Computed values

When GaN2Y (P-4m2, No. 115) is calculated with HSE06@PBE, the calculated energy gap is 1.49 eV.
When h-boron nitride (P63/mmc, No. 194) (+2% biaxial strain in the (0001) plane, other dimensions held) is calculated with GW (G₀W₀@PBE), the calculated energy gap is 4.83 eV. When unstrained BN (hexagonal, P63/mmc) is measured, the band gap is 5.9 eV (direct).